Computed values

InGaS2 in R3m, rhombohedral by DFT-r2SCAN -> heat of formation -0.5 eV per atom
Pt3TeS2Se3 in P3m1, trigonal by rVV10 -> mean density of states in a window of roughly ±0.2 eV centred on E_F 0.302 states/eV per atom, Hill shear modulus 29.35 GPa, Young's modulus (Voigt–Reuss–Hill average) 73.97 GPa, elastic stiffness constant C11 157.1 GPa, elastic stiffness constant C12 52.27 GPa, elastic stiffness constant C13 34.79 GPa
MnNi5 in Cmmm by r2SCAN+rVV10 -> mean density of states in a window of roughly ±0.2 eV centred on E_F 0.656 states/eV per atom, DOS spin polarization near E_F -54.96 %, largest local spin magnetic moment μ_spin 3.590 μ_B
VCdAg2S2Te2 in Fmm2, orthorhombic by DFT-HSE06 -> lowest ω_opt(Γ) (< 0 if imaginary) 35.81 cm-1
NiIrBa2O6 in I4/mmm, tetragonal, same cell size and shape as Sr2IrNiO6 by DFT-r2SCAN -> largest local spin magnetic moment μ_spin 1.768 μ_B
PbHg2Sn3S6 in P-31m, trigonal by DFT-HSE06 -> calculated bandgap energy 0.0 eV
WMoRh2 in Pmmm by DFT-HSE06 -> lowest ω_opt(Γ) (< 0 if imaginary) 115.6 cm-1
face-centered tetragonal In, +1% strain applied along the [001] axis by PBEsol+D3(BJ) -> in-plane ρλ product 7.186 10⁻¹⁶ Ω m², bulk resistivity × MFP, c direction 6.525 10⁻¹⁶ Ω m²
SnAgY in F-43m, cubic by DFT-PBEsol -> atomic volume 24 Å³ per atom
ScBi2S4Br in C2/m by DFT-PBEsol (remark: doubtful: it relaxed to a cell whose proportions differ from the given one's by over 8%) -> atomic volume 23 Å³ per atom
InZr3Hf2 in P4/mmm, tetragonal by DFT-PBEsol -> in-plane ρλ product 8.783 10⁻¹⁶ Ω m², bulk resistivity × MFP, c direction 18.45 10⁻¹⁶ Ω m², ν (Hill average) 0.313, isotropic aggregate V_P 4.073 km s⁻¹, speed of sound (shear waves, polycrystal) 2.124 km s⁻¹, θ_D^el 253.0 K
SnCu5 in C2, monoclinic by DFT-r2SCAN -> average nearest-neighbor distance at the 12-coordinate Cu site 2.648 Å